First-principles data

Calculations on Co2LaSb2 (space group P4/nmm, tetragonal) with PBE yield a maximum local magnetic moment of 0.86 μ_B, a saturation magnetic polarisation Js of 0.09 T, an abs(P(EF)) of 5 % and a lowest energy among non-FM spin configurations, referenced to FM of 0.0 meV per magnetic atom.

Calculations on Ni3K2F9 (space group Cmmm, orthorhombic) with r2SCAN+U yield a maximum local magnetic moment of 1.61 μ_B, a saturation magnetic polarisation Js of 0.32 T, an abs(P(EF)) of 100 % and a lowest energy among non-FM spin configurations, referenced to FM of 15 meV per magnetic atom.

Calculations on Cu2CeSi2 (space group I4/mmm, tetragonal) with PBE yield a maximum local magnetic moment of 0.36 μ_B, a saturation magnetic polarisation Js of 0.00 T, an abs(P(EF)) of 0.0 % and a lowest energy among non-FM spin configurations, referenced to FM of -2 meV per magnetic atom. Experiment gives it an ordered moment of 0.1 μB (ThCr2Si2 type, for Ce, A-type, slight Si excess, spin-density wave, approximate).

With r2SCAN, we obtain for NiNaRb2O3 (space group Amm2, orthorhombic) a maximum local magnetic moment of 1.67 μ_B, a saturation magnetic polarisation Js of 0.00 T and a lowest energy among non-FM spin configurations, referenced to FM of -17 meV per magnetic atom.

With r2SCAN, we obtain for FeMnBaAs2 (space group Cccm, orthorhombic) a maximum local magnetic moment of 3.89 μ_B, a saturation magnetic polarisation Js of 0.10 T, an abs(P(EF)) of 89 % and a lowest energy among non-FM spin configurations, referenced to FM of -301 meV per magnetic atom.

Calculations on Ni2Y (space group P6/mmm, hexagonal) with PBE yield a maximum local magnetic moment of 0.24 μ_B, a saturation magnetic polarisation Js of 0.00 T, an abs(P(EF)) of 0.0 % and a lowest energy among non-FM spin configurations, referenced to FM of -1.1 meV per magnetic atom.

With HSE06, we obtain for PtO2H (space group Pmn21, orthorhombic) a maximum local magnetic moment of 0.43 μ_B, a saturation magnetic polarisation Js of 0.00 T and a lowest energy among non-FM spin configurations, referenced to FM of -7 meV per magnetic atom.

Calculations on MnAgCsF6 (space group F-43m, cubic) with r2SCAN+U yield a maximum local magnetic moment of 2.59 μ_B, a saturation magnetic polarisation Js of 0.00 T and a lowest energy among non-FM spin configurations, referenced to FM of -2 meV per magnetic atom.